DFT results

Task: estimate the LDA result for PbCd3Se2Te2 (No. 6).
Answer: electron effective mass 0.27 m_e

Task: estimate the PBE result for W3MoO12 (No. 99) (external pressure of 4 GPa) (remark: doubtful).
Answer: electron effective mass 0.23 m_e

Task: estimate the rev-vdW-DF2 result for Sn5MgO6 (P4mm) (+0.75% biaxial strain in the (001) plane).
Answer: electron effective mass 0.40 m_e

Task: estimate the LAK result for AlB5N6 (Amm2) (at 1.5 GPa).
Answer: electron effective mass 0.60 m_e

Task: estimate the LDA result for ilmenite-type zinc tin trioxide (+2% isotropic strain within the (0001) plane).
Answer: electron effective mass 0.16 m_e

Task: estimate the AM05+U result for Ge2SnTiO6 (No. 123).
Answer: electron effective mass 0.29 m_e

Q: What does PBE+D3(BJ) give for Mg5Zn2O7 (No. 12) (remark: doubtful: the cell isn't fully relaxed)?
A: The electron effective mass is 0.30 m_e.

Task: estimate the PBEsol result for Zn2SnGeO6 (No. 146) (+1.5% isotropic strain within the (0001) plane).
Answer: electron effective mass 0.19 m_e

Q: What does PBE give for ZrGeSi2O8 (No. 44)?
A: The electron effective mass is 0.35 m_e.

Task: estimate the WC result for KCsClI (No. 123).
Answer: electron effective mass 0.40 m_e

In the lab, unstrained SiC (4H, P63mc) shows an electron mass of 0.36 m_e (conductivity).
Task: estimate the PBE result for 4H-carborundum (No. 186) (+1.6% isotropic strain within the (11-20) plane).
Answer: electron effective mass 0.35 m_e

Task: estimate the PBEsol result for Ba3SrTa2O9 (No. 164) (+1.6% biaxial strain in (11-20), no Poisson relaxation).
Answer: electron effective mass 0.74 m_e

Task: estimate the PBEsol result for Sn3PtS7Se (No. 160) (uniaxial strain ∥ [0001]: +1%, transverse dimensions constant) (remark: doubtful).
Answer: electron effective mass 0.50 m_e

Task: estimate the PBEsol result for PbBi2ZrO6 (No. 25).
Answer: electron effective mass 0.59 m_e

Q: What does PBE give for orthorhombic potassium tetrathioantimonate (+1% isotropic strain within the (001) plane)?
A: The electron effective mass is 0.57 m_e.

Q: What does PBEsol+D3 give for Cd3H4O5 (No. 164)?
A: The electron effective mass is 0.25 m_e.

Task: estimate the PBEsol result for GaAlAsSb (R3m).
Answer: electron effective mass 0.08 m_e

Task: estimate the PBEsol result for Be2ZnF6 (No. 21) (+1.6% isotropic strain within the (001) plane).
Answer: electron effective mass 0.79 m_e

Q: What does r2SCAN+rVV10 give for CsKY2Cd2N4 (No. 121) (+1.6% isotropic strain within the (001) plane)?
A: The electron effective mass is 0.25 m_e.

Task: estimate the PBE result for Sc3Ga2N5 (No. 166).
Answer: electron effective mass 0.45 m_e

Q: What does PBE give for rock-salt rubidium bromide (No. 225)?
A: The electron effective mass is 0.39 m_e.

Task: estimate the PBE result for a 2D sheet of HfZrSn4S12 (+4% uniaxial strain along the shortest lattice vector, other dimensions fixed).
Answer: electron effective mass 0.73 m_e

Task: estimate the PBEsol result for CsGeBr3 (cesium tribromogermanate) (No. 221) (fixed CsSnBr3 cell).
Answer: electron effective mass 0.18 m_e

Q: What does PBE give for CdPbSeTe (No. 25) (fixed CdHgSeTe cell) (remark: doubtful: the gap is so narrow that the bands may be inverted)?
A: The electron effective mass is 0.26 m_e.

Task: estimate the PBE+D3(BJ) result for W4SSe7 (No. 156) (+1.2% isotropic strain within the (0001) plane).
Answer: electron effective mass 0.47 m_e

Task: estimate the LDA result for HfGeO4 (P-4m2).
Answer: electron effective mass 0.23 m_e

Task: estimate the PBEsol result for Ga4AlP5 (No. 160) (strained +6.75% in shear between [11-20] and [1-100]).
Answer: electron effective mass 0.37 m_e

Q: What does PBE give for NaNO2 (sodium nitrite) (No. 44)?
A: The electron effective mass is 3.28 m_e.

Q: What does revPBE give for B6N5P (R3) (-3.6% biaxial strain in the (0001) plane, other dimensions held)?
A: The electron effective mass is 0.40 m_e.

Task: estimate the PBE+D3 result for TlAsO4 (thallic arsenate) (No. 82).
Answer: electron effective mass 0.52 m_e

Q: What does GFN1-xTB (tight binding) give for Si5GeN8 (No. 9) ([100] axis strained uniaxially by -0.8%)?
A: The electron effective mass is 1.07 m_e.

Task: estimate the LDA result for PbSiF6 (lead silicofluoride) (No. 148).
Answer: electron effective mass 0.86 m_e